First-principles data

TASK on r²SCAN geometries gives GaN (hexagonal, P63mc) with 2.78% Sn occupancy on the N site (1.2×10²¹ cm⁻³) (periodic array of neutral dopants, at the undoped r2SCAN lattice, no spin-orbit coupling) (remark: not checked against measurements) a calculated mean energy of the lowest minority-spin impurity band in the gap (above the valence band edge) of 1.43 eV, a calculated bottom of the lowest minority-spin impurity band in the gap (above the valence band edge) of 1.37 eV, a calculated top of the lowest minority-spin impurity band in the gap (above the valence band edge) of 1.46 eV, a filling of the lowest minority-spin impurity band in the gap of 100 %, a share on Sn of the lowest minority-spin impurity band in the gap of 34 % and a share on Sn's neighbors of the lowest minority-spin impurity band in the gap of 23 %.
r2SCAN gives an O atom (bonded to 3 In; to 3 In and 1 Ga without the defect; 3.56 Å from the defect) at interstitial H (charge -1; as a hydroxyl; nearest metals In at 2.3 Å, Zn at 2.5 Å, In at 2.5 Å, In at 2.7 Å and Zn at 3.0 Å) in In-Ga-Zn oxide (amorphous, 5:1:3 metal atomic ratio) (remark: not checked against measurements; a learned potential made the glass; metals trap two of the electrons, and in HSE06 such forms are almost never as stable as charge +1; includes a lasting rearrangement of the glass; without the cell's charged background, about 0.2 eV higher per unit of positive charge; with the core hole its sign may differ) an initial-state O 1s binding-energy shift (relative to its element's mean in the defect-free film) of -0.21 eV and an initial-state O 1s binding-energy shift (relative to the same atom without the defect) of -0.13 eV.